## aqueous [Cu(NO3)(OH)(H2O)4], octahedral, doublet, ligand bound by 1 O; ligand, in any protonation state: nitrate
ωB97M-V/SMD//B3LYP-D4 with no outer waters results
HOMO energy: -10.040 eV
LUMO energy (may be a diffuse state): -0.315 eV
continuum solvation energy: -142.9 kJ/mol
dipole moment: 7.46 D

## [Cr(C$_{3}$H$_{2}$O$_{4}$)(OH)(H$_{2}$O)$_{3}$] dissolved in water, octahedral, quartet, ligand bound by 2 carboxyl O; ligand, in any protonation state: malonate
ωB97M-V/SMD//B3LYP-D4 with no outer waters results
HOMO energy: -9.783 eV
LUMO energy (may be a diffuse state): 0.575 eV
continuum solvation energy: -228.1 kJ/mol
dipole moment: 16.42 D